With r²SCAN, we obtain for Nd12Re5C15 in P-62m an interband imaginary permittivity ε″ at 0.5 eV of 13, an interband imaginary permittivity ε″ at 0.75 eV of 12, an interband imaginary permittivity ε″ at 1 eV of 11, an interband imaginary permittivity ε″ at 1.25 eV of 13, an interband imaginary permittivity ε″ at 1.5 eV of 16 and an interband imaginary permittivity ε″ at 2 eV of 14. Calculations on Y4AlSn3 in Pmm2 with r²SCAN yield an interband imaginary permittivity ε″ at 3 eV of 12 and an interband imaginary permittivity ε″ at 5 eV of 10. Calculations on CaPdZn2 in Cmcm with r²SCAN yield an interband imaginary permittivity ε″ at 0.5 eV of 59, an interband imaginary permittivity ε″ at 0.75 eV of 43, an interband imaginary permittivity ε″ at 1 eV of 61, an interband imaginary permittivity ε″ at 1.25 eV of 37, an interband imaginary permittivity ε″ at 1.5 eV of 23 and an interband imaginary permittivity ε″ at 2 eV of 13. Calculations on MgZr2Mn in P4/mmm with r²SCAN yield an interband imaginary permittivity ε″ at 0.5 eV of 29, an interband imaginary permittivity ε″ at 0.75 eV of 32, an interband imaginary permittivity ε″ at 1 eV of 28, an interband imaginary permittivity ε″ at 1.25 eV of 25, an interband imaginary permittivity ε″ at 1.5 eV of 32 and an interband imaginary permittivity ε″ at 2 eV of 22.